Calculated properties

According to optB88-vdW on rev-vdW-DF2 geometries, an ordered monolayer of the alkyne C12H5F17 (R-C≡CH → RCC* + ½ H2, R = 1H,1H,2H,2H-perfluorodecyl) on clean Ni(111) single-crystal surface (3.21 molecules per nm², 1 per cell) (remark: not checked against measurements; uncertain by about 0.2 μB) has a m_spin(coated FM slab) − m_spin(uncoated FM slab) of -1.3 μB per molecule.